DFT results

Crystal	Symmetry	System	Method	Remark	Highest-frequency Γ mode without LO–TO splitting [cm-1]
AgCu2SbTe4	I-42m	-0.75% biaxial strain in the (110) plane	MACE-MPA-0 (machine-learned potential)	without LO-TO splitting	159
Zn2GeTe4	I-42m	-	rev-vdW-DF2	without LO-TO splitting	205
InGaS$_{2}$	R3m	-	SevenNet-l3i5+D3(BJ) (machine-learned potential)	without LO-TO splitting	310
LiNbOsSn	F-43m	-	rev-vdW-DF2	without LO-TO splitting	394
half-Heusler lithium zinc nitride	-	-	PET-OMAD-S (machine-learned potential)	without LO-TO splitting	479
ZnAl$_{4}$As$_{4}$S	R3m	biaxial ε$_{∥}$ = +0.8%, (0001) plane	DFT (PBEsol)	without LO-TO splitting	440
CuAuSn	I4/mmm	-	DFT (PBEsol)	without LO-TO splitting	182
AgGaSO5	C2/c	-	DFT (PBEsol)	without LO-TO splitting	1068
SrPtP	P6$_{3}$/mmc	-	PET-OMAD-S (machine-learned potential)	without LO-TO splitting	337
Gd$_{2}$B	R-3m	-	HSE03	without LO-TO splitting	354
In$_{4}$N$_{2}$PAs	Pm	shear strain of +6.75% between the [010] and [001] directions	hybrid DFT (HSE06)	without LO-TO splitting	509
Rb$_{2}$KAlF$_{6}$	P-3m1	-	DFT (PBEsol)	without LO-TO splitting	578